Simulation summary

At the ωB97X-D3(BJ) level, the gas-phase reaction of RhH(CO)3 with HBr giving the oxidative-addition product RhH2Br(CO)3 shows a Br-H distance (broken bond, in the product) of 3.03 Å, a Br-H Mayer bond order (broken bond, in the product) of 0.00, a Rh-Br distance (new bond in the product) of 2.54 Å, a Rh-Br Mayer bond order (new bond in the product) of 0.82, a Rh-H distance (new bond in the product) of 1.56 Å and a Rh-H Mayer bond order (new bond in the product) of 0.83.
According to ωB97X-D3(BJ), the reactant complex of the gas-phase oxidative addition Rh(EtCp) + HBr → RhH(EtCp)Br (triplet state) has a Br-H distance (bond that the reaction breaks) of 1.43 Å, a Br-H Mayer bond order (bond that the reaction breaks) of 0.94, a Rh-Br distance (bond that the reaction forms) of 2.51 Å, a Rh-Br Mayer bond order (bond that the reaction forms) of 0.43, a Rh-H distance (bond that the reaction forms) of 3.24 Å and a Rh-H Mayer bond order (bond that the reaction forms) of 0.00.